FGa<sub>2</sub>La<sub>2</sub>O<sub>7</sub>V [P4bm] | r2SCAN+U | net spin moment: 0.00 Bohr magnetons per atom
CrFeO<sub>3</sub> [R-3] | DFT-r2SCAN | net spin moment: 0.00 Bohr magnetons per atom
C<sub>2</sub>ScTa [R-3m] | DFT-PBE | net spin moment: 0.00 Bohr magnetons per atom
NSZr<sub>2</sub> [P-3m1] | r2SCAN+rVV10 (remark: the magnetic order is undecided) | net spin moment: 0.06 Bohr magnetons per atom
Pd<sub>2</sub>SbSn<sub>3</sub> [R3m] | DFT-r2SCAN | net spin moment: 0.00 Bohr magnetons per atom
LuCoIn5 [P4/mmm] | DFT-r2SCAN | net spin moment: 0.00 Bohr magnetons per atom
NbNiTe<sub>2</sub> [Pmna] | DFT-r2SCAN | net spin moment: 0.00 Bohr magnetons per atom
I<sub>2</sub>Pb [P2<sub>1</sub>/c] | DFT-PBE | net spin moment: 0.00 Bohr magnetons per atom